Crystal  Space group  Functional  Remark  Density of electronic states g(E) within roughly 0.4 eV on either side of the Fermi level [states/eV per atom]
MoS2Se2Ti  #156  GFN1-xTB (tight binding)  doubtful: it relaxed to a cell whose proportions differ from the given one's by over 8%  0.540